According to r2SCAN+rVV10, trigonal NbW2MoS8 (space group P3m1) (-0.8% biaxial strain parallel to (0001)) has a computed band-gap energy of 0.0 eV.

At the DFT (PBEsol) level, Lu2GaScO6 (space group P-6m2) shows a computed lowest direct bandgap of 2.858 eV.

According to DFT (PBE), monoclinic SnSiO4 (space group C2) ([001] axis strained uniaxially by -3%) has a maximum first-shell bond length around silicon of 1.641 Å and an average transverse strain of 0.357 %.

At the SevenNet-0 (machine-learned potential) level, YSi2TaO8 (space group I-4m2) shows a compression modulus of 198 GPa.

According to PBE0, rhombohedral Na4HgAs2 (space group R-3m) has a computed lowest direct bandgap of 2.012 eV.

According to r2SCAN+D3(BJ), rhombohedral Mg2TiSiO6 (space group R3) has a shear modulus (VRH average) of 111.8 GPa, a polycrystalline Young's modulus (Hill) of 282.3 GPa, an elastic stiffness c11 of 400.9 GPa, an elastic stiffness c12 of 160.3 GPa and an elastic stiffness c13 of 93.19 GPa.

At the GFN1-xTB (tight binding) level, hexagonal AlB5N6 (space group P-62m) (at 1.5 gigapascals) shows a cell volume per atom of 9 Å³ per atom.

At the DFT (PBE) level, rhombohedral SiSn (space group R3m) (biaxially strained by -1.5% in the (0001) plane, cell otherwise fixed) (remark: doubtful) shows an E_strained − E_unstrained of 5.186 meV per atom.

At the DFT (PBEsol) level, trigonal In3GaN4 (space group P3m1) shows a cell volume per atom of 14 Å³ per atom.

At the DFT (PBEsol) level, tetragonal BaCaNb2O6 (space group P4/mmm) (biaxially strained by -3% in the (001) plane, cell otherwise fixed) shows a computed band-gap energy of 0.0 eV.

At the DFT-LDA level, rhombohedral Pb2SSe (space group R-3m) shows an elastic stiffness c44 of 55.33 GPa, a Hill-averaged Poisson ratio of 0.260, a longitudinal acoustic velocity (polycrystalline average) of 3.593 km s⁻¹, a polycrystalline transverse sound velocity of 2.048 km s⁻¹ and a θ_D^el of 229.4 K.

At the r2SCAN meta-GGA level, InAlGa2N3P (space group Pm) (-1% biaxial strain in the (001) plane) shows a maximum first-shell bond length around indium of 2.390 Å and a strain component in the direction normal to (001) of 0.756 %.